First-principles data

With r2SCAN, we obtain for Sr2AlNbO6 (strontium aluminum niobate) (Fm-3m) (-0.8% uniaxial deformation along [110]) a static dielectric constant of 25.2. In the lab, unstrained Sr2AlNbO6 (Fm-3m) shows a static permittivity of 25 (ceramic, microwave frequency).
With r2SCAN, we obtain for Mg2SiTe2Se2 (Fmm2) a static dielectric constant of 7.6.